Calculated properties

DFT-r2SCAN gives Ti5Te(100) (C2/m, no. 12) a surface energy of 1.39 J/m^2.